First-principles data

| Compound | Space group | System | Method | Result |
|---|---|---|---|---|
| W2O3Se3 | Cmm2 | at 4 GPa | DFT (r2SCAN) | cell parameter a 7.397 Å; cell parameter along the b axis 9.069 Å; lattice constant c 5.133 Å; ρ 6.295 g cm⁻³; mean NN distance 2.032 Å |
| hexagonal ReS4W | #187 | under 2 GPa | rev-vdW-DF2 | cell parameter a 3.145 Å; lattice constant c 11.97 Å; ρ 8.069 g cm⁻³; mean NN distance 2.407 Å; d_min(Re–first shell) 2.403 Å; maximum first-shell Re–neighbour separation r_max 2.403 Å |